Calculated properties

crystal  system  method  remark  ΔE_ads of the pre-reaction complex (negative when bound) [eV]  E(separated products) − E(separated reactants) [eV]  reaction energy from separated reactants to separated products at the most favorable site found [eV]  energy of the adsorbed products relative to the separated reactants, prior to desorption [eV]  volatile by-product desorption energy [eV]
α-cristobalite SiO2(101) with 4.9 single silanols per nm²  reaction Ge-O-H* + SiH(NMe2)3 → Ge-O-SiH(NMe2)2* + HNMe2 (next cycle's ligand exchange; following O-H* + GeCl4 → O-GeCl3* + HCl and then O-GeCl3* + H2O → O-GeCl2(OH)* + HCl and then O-GeCl2(OH)* + H2O → O-GeCl(OH)2* + HCl and then O-GeCl(OH)2* + H2O → O-Ge(OH)3* + HCl; the grafted Ge is bonded to one O of the surface), 1.63 nm² cell  r²SCAN+rVV10  not checked against measurements  -1.23  -1.06  -1.19  -1.61  0.55